Formula  Symmetry  System  Method  Average isomer shift relative to Ir metal [mm/s]
Ir$_{9}$Mn$_{2}$Zn  P4/mmm  Ir-193 Mossbauer data  DFT-r2SCAN  0.30